DFT results

r2SCAN+U shifted to the HSE06 gap run on Ni4B2S6O25 in P-3, no. 147 finished: onset of direct absorption at 1 per μm = 5.72 eV, theoretical onset above band gap = 0.18 eV, onset of direct absorption at 10 per μm = 5.98 eV, direct absorption at 589 nm = 0.00 per μm, efficiency of an ideal solar cell 0.5 μm thick by direct absorption = 0.0 %
r2SCAN+U shifted to the HSE06 gap run on Sr2Fe(CO3)F5 in P2_1/c, no. 14 finished: onset of direct absorption at 1 per μm = 4.31 eV, theoretical onset above band gap = 0.26 eV, onset of direct absorption at 10 per μm = 5.31 eV, direct absorption at 589 nm = 0.00 per μm, efficiency of an ideal solar cell 0.5 μm thick by direct absorption = 0.0 %